{"compound": "hexagonal Al3CuCo2Zr3", "space_group": "P-62m", "method": "DFT (r2SCAN)", "resistivity times mean free path along worst axis [×10⁻¹⁶ Ω m²]": 120}
{"compound": "trigonal DySrCsCl6", "space_group": "P312", "method": "r2SCAN+rVV10", "hole mass (in the ab plane) [m_e]": 14, "hole mass (along c) [m_e]": 7.9}
{"compound": "half-Heusler RuZrSb", "method": "DFT (r2SCAN)", "reflectance (450 nm) [%]": 50, "reflectance (550 nm) [%]": 36, "reflectance (633 nm) [%]": 28, "reflectance (650 nm) [%]": 31}
{"compound": "tetragonal SnMg2SrGe", "space_group": "I4mm", "method": "DFT (r2SCAN)", "electrons per atom (filled shells, Sn 5s)": 1.6, "band centre from the Fermi level (filled shells, Sn 5s) [eV]": -7.76, "electrons per atom (filled shells, Sn 5p)": 4.0, "band centre from the Fermi level (filled shells, Sn 5p) [eV]": -2.47, "electrons per atom (filled shells, Ge 4s)": 1.7, "band centre from the Fermi level (filled shells, Ge 4s) [eV]": -8.82}
{"compound": "triclinic C26H24Cl2CoN8O10S2", "space_group": "P-1", "method": "r2SCAN+rVV10", "magnetic moment [μB/atom]": 0.04}
{"compound": "monoclinic CoCuS4", "space_group": "P2/m", "method": "DFT (r2SCAN)", "magnetic moment [μB/atom]": 0.19}
{"compound": "rhombohedral PaMn4HgS8", "space_group": "R3m", "method": "DFT (r2SCAN)", "sizes of spin moments (with spin-orbit coupling, Mn) [μB]": 4.12, "net spin moment (with spin-orbit coupling) [μB per formula unit]": 8.99}
{"compound": "Nb2WMn", "space_group": "P4/mmm", "method": "DFT (r2SCAN)", "resistivity times mean free path along worst axis [×10⁻¹⁶ Ω m²]": 26.9}